Q: What does DFT-r2SCAN give for monoclinic Cs₃Co₂O₅ (space group C2/m, #12)?
A: The largest atomic magnetic moment is 2.69 Bohr magnetons, the magnetic polarization J is 0.00 T and the energy of the lowest non-ferromagnetic order relative to the ferromagnetic state is -152 meV per magnetic atom.

Q: What does DFT-r2SCAN give for LiNi3AlO5 (space group Cm)?
A: The largest atomic magnetic moment is 1.59 Bohr magnetons, the magnetic polarization J is 0.00 T and the energy of the lowest non-ferromagnetic order relative to the ferromagnetic state is -93 meV per magnetic atom.

Q: What does DFT-r2SCAN give for hexagonal YCo₃Cu₂ (space group P6/mmm, #191)?
A: The largest atomic magnetic moment is 1.74 Bohr magnetons, the magnetic polarization J is 0.00 T, the modulus of the electron spin polarization P(EF) is 0.0 % and the energy of the lowest non-ferromagnetic order relative to the ferromagnetic state is -10 meV per magnetic atom.

Task: estimate the DFT-r2SCAN result for hexagonal TiMn₆Ga₂Ge₄ (space group P6/mmm, #191).
Answer: largest atomic magnetic moment 2.50 Bohr magnetons, magnetic polarization J 0.80 T and modulus of the electron spin polarization P(EF) 20 %